Computed values

Task: estimate the HSE06 result for ordered Zr0.5Ti0.5O2 (C2/m).
Answer: formation energy -3.38 eV/atom
As measured, ZrTiO4 (Pbcn) has a formation enthalpy of -2024.1 kJ/mol (298 K).

Task: estimate the r2SCAN+rVV10 result for AgAuTe2 (I-42d).
Answer: formation energy 0.06 eV/atom

Q: What does r²SCAN give for FeCoB (P6222)?
A: The formation energy is -0.22 eV/atom.

Q: What does r2SCAN+U give for CrTaSiO6 (P42nm)?
A: The formation energy is -2.88 eV/atom.

Q: What does PBE give for MgO2 (P6/mmm)?
A: The formation energy is -0.57 eV/atom.
As measured, MgO2 (Pa-3) has a formation enthalpy of -148.9 kcal/mol (298 K).

Q: What does r²SCAN give for CsAgTe (Cmcm)?
A: The formation energy is -0.73 eV/atom.

Task: estimate the r²SCAN result for ν-DyBO3.
Answer: formation energy -3.37 eV/atom

Task: estimate the r²SCAN result for CrN2 (Fd-3m).
Answer: formation energy 0.17 eV/atom

Task: estimate the r²SCAN result for K2TaO3(OH) (Cm).
Answer: formation energy -2.36 eV/atom

Task: estimate the r2SCAN+rVV10 result for K2NiP2 (Cmcm).
Answer: formation energy -0.58 eV/atom

Q: What does PBE give for NdBeSi (P63/mmc)?
A: The formation energy is -0.59 eV/atom.

Q: What does r²SCAN give for HfNi4Ga3 (Im-3m)?
A: The formation energy is -0.35 eV/atom.

Task: estimate the r2SCAN+U result for MnMoSCl3 (Pm).
Answer: formation energy -1.26 eV/atom

Q: What does r2SCAN+rVV10 give for HgTa2S4 (R-3m)?
A: The formation energy is -1.02 eV/atom.

Q: What does r2SCAN+rVV10 give for Rb2AuBi (P63/mmc)?
A: The formation energy is -0.37 eV/atom.

Q: What does r2SCAN+U give for Mn19O20 (I222)?
A: The formation energy is -1.91 eV/atom.

Task: estimate the r2SCAN+U result for Cu2FeVO4 (P-1).
Answer: formation energy -1.53 eV/atom

Task: estimate the r2SCAN+U result for Li2FeO3 (Fddd).
Answer: formation energy -1.85 eV/atom

Task: estimate the PBE result for HfPdSi (Pnma).
Answer: formation energy -0.95 eV/atom

Task: estimate the PBE result for BaCoAs (P63/mmc).
Answer: formation energy -0.51 eV/atom

Q: What does r²SCAN give for AgCuO2 (P63/mmc)?
A: The formation energy is -0.51 eV/atom.

Task: estimate the r²SCAN result for SrLaScO4 (Cmc21).
Answer: formation energy -3.56 eV/atom

Task: estimate the r²SCAN result for SrInSi (P63/mmc).
Answer: formation energy -0.45 eV/atom

Task: estimate the PBE result for Sb4Te2Se (R-3m).
Answer: formation energy -0.13 eV/atom